Computed values

When orthorhombic TaCsTeO6(001) surface (Imma, orthorhombic) is calculated with DFT (r2SCAN) (remark: may be polar), the surface energy is 1.26 J/m2.